DFT results

Q: What does PET-MAD-S 1.6 (machine-learned potential) give for copper arsenide (Cu4As) in No. 87?
A: The Voigt–Reuss–Hill shear modulus is 31.24 GPa, the E_Hill is 86.13 GPa, the elastic constant C11 is 160.7 GPa, the elastic constant C12 is 98.54 GPa, the elastic constant C13 is 97.03 GPa and the elastic constant C33 is 157.3 GPa.

Task: estimate the rVV10 result for a neutral Hf vacancy in HfI4 in P-1 (30-atom cell, Hf-rich).
Answer: formation energy E_f 5.69 eV

Q: What does DFT (PBEsol) give for the (100) surface of FePt2Ga in I4/mmm (5.8 Å film)?
A: The electronic density of states near the Fermi level (within about 0.2 eV) is 0.744 states/eV per atom, the spin polarization ratio near the Fermi energy is -54.40 % and the maximum spin magnetic moment on a single atom is 3.159 Bohr magnetons.

Q: What does r²SCAN+rVV10 give for B on the C site (site 1 of 3) in zirconium titanium carbide (ZrTi5C6) in No. 164 (on 1 of 24 sublattice sites)?
A: The substitution energy E_sub is 1.43 eV.

Task: estimate the GAM result for the (0001) surface of Ti3Nb2Al2 in R-3m (13.3 Å film).
Answer: surface energy γ 3.05 J/m²

Q: What does HSE06 hybrid DFT give for LaNi2Ga intermetallic in No. 194?
A: The electronic density of states near the Fermi level (within about 0.2 eV) is 0.570 states/eV per atom.

Task: estimate the DFT-LDA result for A15 Cr3Si.
Answer: electronic density of states near the Fermi level (within about 0.4 eV) 0.693 states/eV per atom

Q: What does mBEEF give for a neutral Ir vacancy in Y2VIr3 intermetallic in No. 166 (24-atom supercell, referenced to the pure elements) (remark: doubtful: it includes the strain energy of another functional's geometry)?
A: The formation energy E_f is 3.45 eV.

Task: estimate the HSE06 hybrid DFT result for a (110)-oriented surface of MnFeGa intermetallic in No. 107 (film 9.2 angstroms in thickness) (remark: doubtful: the result may owe much to the strain of another method's geometry).
Answer: workfunction 4.45 eV

Q: What does r²SCAN-L give for C5Ge2Si7 in No. 44?
A: The electronic density of states near the Fermi level (within about 0.4 eV) is 0.122 states/eV per atom.

Q: What does PET-OMAD-S (machine-learned potential) give for Y2Pt6Si in R-3m?
A: The Voigt–Reuss–Hill shear modulus is 62.29 GPa, the E_Hill is 167.5 GPa, the elastic constant C11 is 279.7 GPa, the elastic constant C12 is 126.7 GPa, the elastic constant C13 is 138.0 GPa and the elastic constant C33 is 249.3 GPa.

Task: estimate the PET-MAD-S 1.6+D3(BJ) (machine-learned potential) result for InSbSTe2 in Pm (remark: without LO-TO splitting).
Answer: highest-frequency Γ mode without LO–TO splitting 260 cm⁻¹

Q: What does DFT (PBEsol) give for a (100)-oriented surface of lanthanum gallium selenide (La5GaSe4) in No. 87 (film 14.4 angstroms in thickness)?
A: The electronic density of states near the Fermi level (within about 0.2 eV) is 0.582 states/eV per atom.

Q: What does r²SCAN+rVV10 give for gold niobium sulfide (AuNbS3) in No. 11 (remark: doubtful: it includes the strain energy of another functional's geometry)?
A: The E_form is -0.78 eV atom⁻¹.

Q: What does HSE06 hybrid DFT give for a (100)-oriented surface of lanthanum copper iridium germanide (LaCuIrGe2) in No. 119 (film 6.3 angstroms in thickness)?
A: The theoretical band gap is 0.00 eV.

Q: What does r²SCAN+D3(BJ) give for Pb on the In site (site 2 of 7) in GaIn7S2Se6 in No. 156 (on 1 of 21 sublattice sites)?
A: The theoretical width of the largest electronic gap close to EF is 0.275 eV and the theoretical HOMO-LUMO gap is 0.152 eV.

Task: estimate the HSE06 hybrid DFT result for SnSi3O8 in P3m1.
Answer: average volume per atom 19.3 Å³/atom

Q: What does r2SCAN meta-GGA give for O substituting for Se in PdSe2 in Pa-3 (1 in 16)?
A: The substitution energy E_sub is 0.06 eV.

Task: estimate the r2SCAN meta-GGA result for a neutral S vacancy in Cd2OS in No. 62 (periodic cell with 32 atoms).
Answer: theoretical width of the largest electronic gap close to EF 0.446 eV and theoretical HOMO-LUMO gap 0.446 eV

Q: What does DFT (PBEsol) give for the (010) surface of Hf2TiCrC4 in C2/m (6.3 Å film)?
A: The surface energy γ is 3.18 J/m².

Task: estimate the r2SCAN meta-GGA result for manganese phosphide (Mn3P) in No. 63 (remark: not the ground state).
Answer: E_form -0.27 eV atom⁻¹

Task: estimate the HSE12 result for the (11-20) surface of ScPtSn in P63mc (9.0 Å film).
Answer: electronic density of states near the Fermi level (within about 0.2 eV) 0.383 states/eV per atom

Task: estimate the DFT (PBEsol) result for As3Ba2P2Sb in No. 1.
Answer: E_form -0.61 eV atom⁻¹

Task: estimate the OFR2 result for PtSeTe in No. 11 (remark: doubtful: it includes the strain energy of another functional's geometry).
Answer: E_form -0.41 eV atom⁻¹

Q: What does optB86b-vdW give for palladium platinum telluride (Pd17PtTe12) in No. 38?
A: The electronic density of states near the Fermi level (within about 0.4 eV) is 0.555 states/eV per atom.

Task: estimate the optB86b-vdW result for a (110)-oriented surface of La2AuCu intermetallic in No. 31 (film 7.9 angstroms in thickness).
Answer: theoretical band gap 0.00 eV

Task: estimate the HSE06 hybrid DFT result for a (110) surface slab of CaMgAuIn intermetallic (thickness: approx. 12 Å, indexing: ordered cell, substitution: Zn for outermost In) (remark: doubtful).
Answer: electronic density of states near the Fermi level (within about 0.2 eV) 0.484 states/eV per atom

Q: What does r²SCAN+D3(BJ) give for a sheet of HfBiTe in R-3m (1 layer)?
A: The electronic density of states near the Fermi level (within about 0.2 eV) is 0.440 states/eV per atom.

Task: estimate the PET-OMat-S (machine-learned potential) result for Ti3TaCoAl5 in P4mm.
Answer: average volume per atom 15.4 Å³/atom

Task: estimate the DFT-LDA result for a sheet of HfZr2TiS8 in P2 (2 layers).
Answer: theoretical band gap 0.65 eV

Q: What does TM give for Cl on the B site in iridium boride (IrB) in No. 187 (on 1 of 18 sublattice sites)?
A: The electronic density of states near the Fermi level (within about 0.4 eV) is 0.327 states/eV per atom.

Task: estimate the r²SCAN+D3(BJ)-ATM result for vanadium indium aluminum carbide (V4InAlC2) in No. 187.
Answer: electronic density of states near the Fermi level (within about 0.2 eV) 0.598 states/eV per atom